DFT results

| Compound | Symmetry | System | Method | Shortest Ge-As distance (among the unstrained crystal's neighbours, at the highest stress) [Å] | Longest Ge-As distance (among the unstrained crystal's neighbours, at the highest stress) [Å] | Shortest Ge-Ge distance (among the unstrained crystal's neighbours, at the highest stress) [Å] | Longest Ge-Ge distance (among the unstrained crystal's neighbours, at the highest stress) [Å] |
|---|---|---|---|---|---|---|---|
| Ge | Fd$\bar{3}$m | ordered substitutional alloy with As occupying 1/16 of the Ge sites, neutral Ge15As cell of symmetry F-43m, in tension along [111], other stresses relaxed | r2SCAN meta-GGA | 2.51 | 3.11 | 2.46 | 2.87 |